Calculated properties

amorphous Al2O3 at 7.2 OH per nm² with surface O-MoOF3* formed via O-H* + MoOF4 → O-MoOF3* + HF, reaction MoOF3* + H2 → MoHF3(OH)*, 1.11 nm² cell, gas at 10 Pa by transition-state theory on rev-vdW-DF2//r2SCAN+rVV10 (remark: not checked against measurements; a lower path may exist; one patch of a glass that a learned potential made; the slab has a lower form; with estimated vibrations) → log10[k(250 °C)/s⁻¹] for the adsorbed precursor state reacting -9.5
clean Ru(0001) surface, reaction [C4H9S]* + HfCp2Me2 → Me* + [C4H9S]Hf(C5H5)2Me (HfCp2Me2 = bis(cyclopentadienyl)dimethylhafnium) at a full inhibitor layer of butanethiol (bound by BuSH → C4H9S* + ½ H2; 5.7 per nm²), less one molecule per cell,, 1.57 nm² cell, gas at 10 Pa by transition-state theory on rev-vdW-DF2//r2SCAN+rVV10 (remark: not checked against measurements; a higher saddle may lie on the way; from a constrained structure, not a true saddle; with estimated vibrations) → log10[k(250 °C)/s⁻¹] for the adsorbed precursor state reacting -18.0
hydroxylated monoclinic HfO2(-111) slab with a terminal OH density of 2.3 nm⁻² and a bridging OH density of 2.3 nm⁻², reaction O-H* + HfCl4 → O-HfCl3* + HCl at a full inhibitor layer of (dimethylamino)trimethylsilane (bound by SiMe3(NMe2) + H* → SiC3H9* + C2H7N; 3.1 per nm²), 1.31 nm² cell, gas at 10 Pa by transition-state theory on HSE06-D3(BJ)//r2SCAN+rVV10 (remark: not checked against measurements; a higher saddle may lie on the way; an unconfirmed saddle; with estimated vibrations) → log10[k(250 °C)/s⁻¹] for the adsorbed precursor state reacting -15.4
bare Cu(111), reaction Ru(tmm)(CO)3 → Ru(tmm)(CO)2* + CO* (Ru(tmm)(CO)3 = tricarbonyl(trimethylenemethane)ruthenium) at a full inhibitor layer of iodoethane (bound by EtI → C2H5* + I*; 2.7 per nm²), 1.48 nm² cell, gas at 10 Pa by transition-state theory on rev-vdW-DF2//r2SCAN+rVV10 (remark: not checked against measurements; from a constrained structure, not a true saddle; with estimated vibrations) → log10[k(250 °C)/s⁻¹] for the adsorbed precursor state reacting -1.0, log10(k_rev/s⁻¹) at 250 °C 4.1, log10 of forward reaction events per site per second at 250 °C, disregarding the reverse reaction -12.1
clean W(110) surface, reaction MoOF4 → MoF4* + O* at a full inhibitor layer of butanethiol (bound by BuSH → C4H9S* + ½ H2; 6.1 per nm²), 1.48 nm² cell, gas at 10 Pa by transition-state theory on optB88-vdW//r2SCAN+rVV10 (remark: not checked against measurements; from a constrained structure, not a true saddle; the adsorbed precursor is ionized, so this holds only at about one per cell; the inhibitors move aside, over an unknown barrier; the top may be a constrained point on the way into the layer; with estimated vibrations) → log10[k(400 °C)/s⁻¹] for the adsorbed precursor state reacting -2.6
clean Mo(110) surface, reaction [C5H14NSi]* + Si(OH)(OtBu)3 → OH* + [C5H14NSi]Si(OtBu)3* (Si(OH)(OtBu)3 = tris(tert-butoxy)(hydroxy)silane) at a full inhibitor layer of (dimethylamino)trimethylsilane (bound by SiMe3(NMe2) → SiC5H14N* + ½ H2; 2.0 per nm²), 1.54 nm² cell, gas at 10 Pa by transition-state theory on optB88-vdW//r2SCAN+rVV10 (remark: not checked against measurements; from a constrained structure, not a true saddle; with estimated vibrations) → log10[k(250 °C)/s⁻¹] for the adsorbed precursor state reacting -24.4
amorphous Si3N4 with 4.3 NH2 and 4.3 NH per nm², reaction N-H* + Hf(NMe2)4 → N-Hf(NMe2)3* + HNMe2 (Hf(NMe2)4 = tetrakis(dimethylamido)hafnium) at a full inhibitor layer of (3-aminopropyl)triethoxysilane (bound by APTES → SiC9H22NO3* + H*; 1.7 per nm²), 1.16 nm² cell, gas at 10 Pa by transition-state theory on ωB97M-V//r2SCAN+rVV10 (remark: not checked against measurements; an unconfirmed saddle; its edge-sharing tetrahedra may be unusually reactive; one patch of a glass that a learned potential made; the reference layer relaxed to a lower form; the slab has a lower form; with estimated vibrations) → log10[k(250 °C)/s⁻¹] for the adsorbed precursor state reacting 4.4
hydroxylated wurtzite ZnO(0001), with 5.6 bridging OH per nm², reaction Hf(NMe2)4 → Hf(NMe2)3* + NMe2* (Hf(NMe2)4 = tetrakis(dimethylamido)hafnium) at a full inhibitor layer of aniline (bound by aniline + OH* → C6H6N* + H2O; 4.9 per nm²), less one molecule per cell,, 1.44 nm² cell, gas at 10 Pa by transition-state theory on optB88-vdW//r2SCAN+rVV10 (remark: not checked against measurements; from a constrained structure, not a true saddle; the polar slab has an unscreened field; with estimated vibrations) → log10[k(250 °C)/s⁻¹] for the adsorbed precursor state reacting -31.4
methylated a-SiO2 slab modeling SiOCH, bearing 2.8 Si-CH3 groups and 1.4 OH groups per nm², reaction [C2H3O2]* + CoCp(CO)2 → [C2H3O2]Co(C5H5)(CO)* + CO (CoCp(CO)2 = dicarbonyl(cyclopentadienyl)cobalt) at a full inhibitor layer of acetic acid (bound by AcOH + OH* → C2H3O2* + H2O; 0.7 per nm²), 1.45 nm² cell, gas at 10 Pa by transition-state theory on optB88-vdW//r2SCAN+rVV10 (remark: not checked against measurements; one patch of a glass that a learned potential made; the slab may have a lower form; with estimated vibrations) → log10[k(250 °C)/s⁻¹] for the adsorbed precursor state reacting -8.6
(0001) face of 4H-SiC with a single hydrogen atom on every outermost silicon, reaction Si-H* + Ru(tmm)(CO)3 → Si-Ru(CO)3(tmm·H)* (Ru(tmm)(CO)3 = tricarbonyl(trimethylenemethane)ruthenium), 0.98 nm² cell, gas at 10 Pa by transition-state theory on ωB97M-V//r2SCAN+rVV10 (remark: r2SCAN+rVV10 missed its lab check on sticking probabilities; on the hexagonally stacked one of this polytype's two terraces; with estimated vibrations) → log10[k(250 °C)/s⁻¹] for the adsorbed precursor state reacting -7.1
Si0.5Ge0.5(100)-(2×1):H (1 H per dimer atom), reaction Si-H* + MoCl5 → Si-MoCl4* + HCl, 1.22 nm² cell, gas at 10 Pa by transition-state theory on HSE06-D3(BJ)//r2SCAN+rVV10 (remark: r2SCAN+rVV10 missed its lab check on sticking probabilities; one random arrangement of the alloy; with estimated vibrations) → log10[k(250 °C)/s⁻¹] for the adsorbed precursor state reacting 6.9
clean Pt(111) surface, reaction Ru(tmm)(CO)3 → Ru(tmm)(CO)2* + CO* (Ru(tmm)(CO)3 = tricarbonyl(trimethylenemethane)ruthenium) at a full inhibitor layer of butylphosphonic acid (bound by BuPO3H2 → PC4H10O3* + ½ H2; 4.8 per nm²), less one molecule per cell,, 1.67 nm² cell, gas at 10 Pa by transition-state theory on rev-vdW-DF2//r2SCAN+rVV10 (remark: not checked against measurements; from a constrained structure, not a true saddle; the reference layer relaxed to a lower form; the top may be a constrained point on the way into the layer; with estimated vibrations) → log10[k(250 °C)/s⁻¹] for the adsorbed precursor state reacting -8.7
clean (100) surface of TiN, reaction [C4H7O2]* + Ru(EtCp)2 → EtCp* + [C4H7O2]Ru(EtCp)* (Ru(EtCp)2 = bis(ethylcyclopentadienyl)ruthenium) at a full inhibitor layer of butanoic acid (bound by nPrCOOH → C4H7O2* + ½ H2; 5.6 per nm²), 1.78 nm² cell, gas at 10 Pa by transition-state theory on rev-vdW-DF2//r2SCAN+rVV10 (remark: not checked against measurements; from a constrained structure, not a true saddle; with estimated vibrations) → log10[k(250 °C)/s⁻¹] for the adsorbed precursor state reacting -65.4
Si(100)-(2×1) with one Si–NH2 and one Si–H per dimer and all Si–NH2 sites along the same edge of the row, reaction N-H* + HfCl4 → N-HfCl3* + HCl, 1.18 nm² cell, gas at 10 Pa by transition-state theory on optB88-vdW//r2SCAN+rVV10 (remark: r2SCAN+rVV10 missed its lab check on sticking probabilities; with estimated vibrations) → log10[k(250 °C)/s⁻¹] for the adsorbed precursor state reacting 3.6
amorphous MoO3 with 4.1 OH per nm² (a model of molybdenum's native oxide), reaction Ru(PhEt)(Et-chd) → C16H21Ru* + H* (by C-H scission; Ru(PhEt)(Et-chd) = (1-ethyl-1,4-cyclohexadiene)(ethylbenzene)ruthenium), 1.46 nm² cell, gas at 10 Pa by transition-state theory on HSE06-D3(BJ)//r2SCAN+rVV10 (remark: r2SCAN+rVV10 missed its lab check on sticking probabilities; a lower path may exist; an upper limit; from a constrained structure, not a true saddle; its electronic state is in doubt; one patch of a glass that a learned potential made; with estimated vibrations) → log10[k(250 °C)/s⁻¹] for the adsorbed precursor state reacting -2.4
amorphous Ta2O5 at a coverage of 4.7 OH/nm² after conversion of one O-H* site to O-Mo(NᵗBu)₂(NMe₂)* by Mo(NᵗBu)₂(NMe₂)₂ with release of HNMe₂, reaction Mo(NtBu)2(NMe2)* + H2 → MoH(NtBu)(NHtBu)(NMe2)*, 1.27 nm² cell, gas at 10 Pa by transition-state theory on ωB97M-V//r2SCAN+rVV10 (remark: not checked against measurements; one patch of a glass that a learned potential made; the reference surface relaxed to a lower form; the slab has a lower form; with estimated vibrations) → log10[k(250 °C)/s⁻¹] for the adsorbed precursor state reacting -5.3